According to r²SCAN, CdB$_2$O$_4$ [I4/m, #87] has a volume per atom of 10.2 Å3/atom.
According to MACE-MPA-0 (machine-learned potential), SnBi$_2$Cu$_2$O$_4$SeS [Cmcm, #63] has a volume per atom of 15.5 Å3/atom.
According to HSE06, NaAlSnPbO6 [R3] has a volume per atom of 11.7 Å3/atom.
At the r²SCAN level, BiBa$_4$I$_5$ [Immm, #71] shows a volume per atom of 49.8 Å3/atom.
According to MACE-MPA-0 (machine-learned potential), Ni$_{14}$CoMn [Amm2, #38] has a volume per atom of 11.0 Å3/atom.
According to HSE06, Cd$_3$MgSeTe$_3$ [P3m1, #156] (under biaxial strain of -1.2% in the (0001) plane) has a volume per atom of 32.8 Å3/atom.
At the LDA level, Ni$_7$Pt [P$\bar{6}$m2, #187] shows a volume per atom of 10.8 Å3/atom.
At the WC level, AlInPSb [P$\bar{4}$m2, #115] shows a volume per atom of 26.9 Å3/atom.
According to r²SCAN, Zn$_5$MgS$_4$Se$_2$ [P3m1, #156] (under an applied pressure of 1 GPa) has a volume per atom of 20.8 Å3/atom.
At the LDA level, Xe [Fmmm, #69] shows a volume per atom of 54.9 Å3/atom.
At the PBEsol level, Zn$_4$P$_6$N$_{12}$O [I$\bar{4}$3m, #217] shows a volume per atom of 11.2 Å3/atom.
According to SevenNet-l3i5 (machine-learned potential), AlScY$_6$N$_8$ [P2/m, #10] has a volume per atom of 13.7 Å3/atom.
At the PBEsol level, Cu$_2$AgScF$_8$ [I$\bar{4}$, #82] (under biaxial strain of +2.4% in the (001) plane) shows a volume per atom of 12.3 Å3/atom.
At the PBEsol level, BaB$_2$PbO$_6$ [R$\bar{3}$, #148] shows a volume per atom of 13.7 Å3/atom.
At the PBEsol level, LiNi$_3$ [Pmm2, #25] shows a volume per atom of 10.4 Å3/atom.
According to HSE12s, Pd$_2$SrAsP$_3$ [Imm2, #44] (under biaxial strain of +1.6% in the (010) plane) has a volume per atom of 20.6 Å3/atom.